We ran r2SCAN meta-GGA on an O atom (bonded to 2 In and 1 Zn; 3.77 Å from the defect) at an O vacancy (charge +2; the missing O was bonded to 3 In and 1 Ga; nearest metals Ga at 2.1 Å, In at 2.4 Å, In at 2.4 Å, In at 2.6 Å and In at 3.1 Å) in reduced-density amorphous InGaZnO4 (ρ = 5.53 g cm⁻³) (remark: such values missed their lab check; a learned potential made the glass) and found that its oxygen-17 quadrupolar coupling C_Q is 4.49 MHz and its quadrupolar asymmetry is 0.69.

When the point defect Li_Si in low quartz (SiO2) is calculated with r2SCAN meta-GGA (remark: this charge state isn't settled), the Bader charge of the Li atom in charge state +3 is 0.91 e, the Bader charge of the Li atom in charge state +2 is 0.90 e, the Bader charge of the Li atom in charge state 0 is 0.90 e and the Bader charge of the Li atom in charge state -3 is 0.89 e.